First-principles data

Cr3O4 (space group I41/amd) by DFT-r2SCAN => modulus of elasticity in shear 70.6 GPa, Young's modulus E 186 GPa
LuMgGa (space group P-62m) by DFT-r2SCAN => modulus of elasticity in shear 57.3 GPa, Young's modulus E 134 GPa